DFT results

| compound | symmetry | method | calculated bandgap [eV] |
|---|---|---|---|
| HgCuO₂ | I4₁/a | HSE | 2.06 |